Simulation summary

At the r2SCAN level, C at the Σ7 (111) twist grain boundary in fcc Cu (interstitial solute, areal density 0.86 nm⁻²) (remark: the solute changed the boundary's structure) shows a minimum C-Cu distance of 1.94 Å, a Bader partial charge on the C solute of -0.97 e and an expansion normal to the boundary relative to the clean boundary of 0.04 Å.